Computed values

crystal; space group; theory; density [g/cm³]; energy above competing phases [meV/atom]; cohesive energy [eV/atom]
ordered SrHf₀.₅Ti₀.₅O₃; #87; r2SCAN; 6.47; 13; 6.71
Os₃W₇B₂C₆; #187; r2SCAN; 16.45; 55; 7.81